DFT results

an O vacancy near the interface of amorphous Y2O3 on amorphous SiO2, 0.7 Å into the amorphous Y2O3 from interface 1, total charge +1, reaction: H in the O vacancy → the vacancy + H on a nearby anion by HSE06 (remark: one path at one site in one model; not checked against measurements) => forward activation energy 2.73 eV
baddeleyite-type HfO₂, hafnium-site gold, charge 0, spin 1/2, about C1 symmetry, nucleus: Hf with 7 O at 2.04 to 2.25 Å, 3.49 Å from the atom with the most spin by PBEsol on HSE06 geometries (remark: this charge is never the stable one) => spin density integrated over the atom's Voronoi cell -0.001 electrons
a-Si₃N₄ surface bearing 4.3 NH₂ groups and 4.3 NH groups per nm², reaction N-H* + MoO2Cl2 → N-MoO2Cl* + HCl at a full inhibitor layer of hexafluoroacetylacetone (enol) (bound by Hhfac + NH2* → C5HO2F6* + NH3; 1.7 per nm²), 1.16 nm² cell, gas at 10 Pa by transition-state theory on HSE06-D3(BJ)//r²SCAN+rVV10 (remark: not checked against measurements; its edge-sharing tetrahedra may be unusually reactive; one patch of a glass that a learned potential made; the slab has a lower form; with estimated vibrations) => log10 of net reaction events per site per second at 250 °C, disregarding competing reactions -6.2, log10 of net reaction events per site per second at 400 °C, disregarding competing reactions -5.1, log10 of net reaction events per site per second at 550 °C, disregarding competing reactions -4.3
amorphous SiO2 with 4.1 OH per nm², reaction O-H* + Hf(MeCp)2Me(OMe) → O-Hf(MeCp)2(OMe)* + CH4 (Hf(MeCp)2Me(OMe) = methoxo(methyl)bis(methylcyclopentadienyl)hafnium) at a full inhibitor layer of trimethoxy(propyl)silane (bound by Si(nPr)(OMe)3 + H* → SiC5H13O2* + CH4O; 2.8 per nm²), 1.45 nm² cell, gas at 10 Pa by transition-state theory on rev-vdW-DF2//r²SCAN+rVV10 (remark: not checked against measurements; a structure isn't fully relaxed; from a constrained structure, not a true saddle; one patch of a glass that a learned potential made; the final products' energy is unknown; the slab has a lower form; with estimated vibrations) => log10 of net reaction events per site per second at 150 °C, disregarding competing reactions -49.2, log10 of net reaction events per site per second at 250 °C, disregarding competing reactions -40.5, log10 of net reaction events per site per second at 350 °C, disregarding competing reactions -34.6
monoclinic As₂Se₃ [C2/m], arsenic-site antimony, on the 4i site with 3 Se neighbours at a mean 2.47 Å by r²SCAN+rVV10 => minimum Sb–Se interatomic distance in charge state 0 2.59 angstrom, off-center displacement of Sb (charge state 0) 0.18 angstrom
the reaction SiCH3* + H* → CH4* + Si* on Ni-terminated δ-Ni2Si(100) (axes b < a < c) by harmonic transition-state theory on rev-vdW-DF2 (remark: this method missed its lab check on barriers) => log10 of the site-normalized forward rate constant in s⁻¹ at unit coverages, 200 °C -8.4, log10 of the site-normalized forward rate constant in s⁻¹ at unit coverages, 300 °C -4.6, log10 of the site-normalized forward rate constant in s⁻¹ at unit coverages, 400 °C -2.0
gas-phase reaction [AlH2(NEt2)]2 → 2 AlH2(NEt2) by CCSD(T)//PBE0-D3(BJ) (remark: not checked against measurements) => enthalpy of dissociation at 298 K 233.7 kJ mol⁻¹
amorphous Al₂O₃ with 7.2 OH per 100 Å² of surface, reaction [C2H5O]* + Mo(cht)(CO)3 → [C2H5O]Mo(cht)(CO)2* + CO (Mo(cht)(CO)3 = tricarbonyl(cycloheptatriene)molybdenum) at a full inhibitor layer of ethanol (bound by EtOH + OH* → C2H5O* + H2O; 5.4 per nm²), 1.11 nm² cell, gas at 10 Pa by transition-state theory on r²SCAN+rVV10 (remark: not checked against measurements; a spectator ligand has slipped on or left its metal; an unconfirmed saddle; one patch of a glass that a learned potential made; the separated products may be too high; the slab has a lower form; with estimated vibrations) => log10 of net reaction events per site per second at 150 °C, disregarding competing reactions -24.1, log10 of net reaction events per site per second at 250 °C, disregarding competing reactions -20.0, log10 of net reaction events per site per second at 350 °C, disregarding competing reactions -17.1
bare Cu(111) versus amorphous HfO2 with 6.7 OH per nm², initial uptake of dichlorobis(cyclopentadienyl)hafnium after the inhibitor bis(dimethylamino)dimethylsilane (100 Pa; a full layer wherever it stays), precursor at 10 Pa by transition-state theory on rev-vdW-DF2//r²SCAN+rVV10 (no better than guessing on published processes) (remark: this method missed its lab check on sticking probabilities; first steps on ideal surfaces, not a film's selectivity; one patch of a glass that a learned potential made; the limits are for a further step that takes 1 s or no time; this approach missed its lab check on selectivity; uptake on Cu(111) may be too high; uptake on HfO2 is rough) => lower bound on the uptake rate on Cu(111) relative to that on HfO₂ at 150 °C, as log10 9.1, lower bound on the uptake rate on Cu(111) relative to that on HfO₂ at 250 °C, as log10 5.4, lower bound on the uptake rate on Cu(111) relative to that on HfO₂ at 350 °C, as log10 4.1, upper limit of log10 of the uptake rate on Cu(111) over that on HfO₂ at 150 °C 16.0, upper limit of log10 of the uptake rate on Cu(111) over that on HfO₂ at 250 °C 12.5, upper limit of log10 of the uptake rate on Cu(111) over that on HfO₂ at 350 °C 10.1
CN* → C* + N* on CN-precovered Ru(0001) (3.9 CN/nm²), 1.02 nm² cell by rev-vdW-DF2 (remark: this method missed its lab check on clean surfaces' barriers) => intrinsic activation energy of the surface step, from the adsorbed reactant 1.50 eV, activation energy of the reverse reaction from the separately adsorbed products 2.03 eV, ΔEa,app (covered − clean), with gas-phase reference states 0.65 eV
gas-phase ligand exchange Si(CH3)3(N(CH3)2) + AlH3 → SiH(CH3)3 + AlH2(N(CH3)2) by PBE0-D3(BJ)//ωB97X-D3(BJ) (remark: not checked against measurements) => ΔH‡ (298 K, singlet path, vs. separated reactants) -25.3 kJ mol⁻¹
the reaction cyclo[CH(SiCl3)CHCHCHCH]* → cyclo[CH(SiCl2)CHCHCHCH]* + Cl* on Si-terminated NiSi2(111) by harmonic transition-state theory on r²SCAN+rVV10//rev-vdW-DF2 (remark: the same calculation in rev-vdW-DF2 missed its lab check on barriers) => decadic logarithm of the forward rate coefficient in s⁻¹ at 200 °C -3.9, decadic logarithm of the forward rate coefficient in s⁻¹ at 300 °C -1.0, decadic logarithm of the forward rate coefficient in s⁻¹ at 400 °C 1.1, base-10 logarithm of the per-site reverse rate constant in s⁻¹ at 300 °C and unit coverages -8.1, log10 γ at 300 °C, γ = reaction probability per gas-surface collision -6.1
the reaction Al(CH3CH(CH2)CH3)F* → AlF* + CH3CH(CH2)CH3* on Al/Co-terminated CoAl(110) by optB88-vdW//rev-vdW-DF2 (remark: this method puts whole depositions too far uphill) => reaction energy with each species adsorbed separately -0.10 eV
amorphous Ga₂O₃, O atom (bonded to 3 Ga at 1.85 to 1.93 Å) (the lower in coupling of 2 such), defect-free, quenched sample 3 by r2SCAN (remark: such values missed their lab check; a learned potential made the glass) => ¹⁷O C_Q 5.47 MHz, EFG tensor asymmetry 0.27
polar orthorhombic (Pca21) Hf0.5Zr0.5O2 with Al on 12.5% of the cation sites, Ce on 6.25% of the cation sites and compensating vacancies on 3.12% of the O sites, stress-free, one quasi-random Hf13Zr13Al4Ce2O62 cell by r²SCAN+rVV10 => mean Z* of Al 3.37 e, mean Z* of Hf 5.15 e, mean Z* of Zr 5.28 e, mean Z* of Ce 5.37 e, mean Z* of O -2.58 e
Al(CH₃O)Cl(a) → Al(CH₃O)(a) + Cl(a) on the Al-terminated (110) face of Al₃Ta by optB88-vdW//rev-vdW-DF2 (remark: the same calculation in rev-vdW-DF2 missed its lab check; the top lies below the separated reactants or products) => intrinsic activation energy of the surface step, from the adsorbed reactant 0.74 eV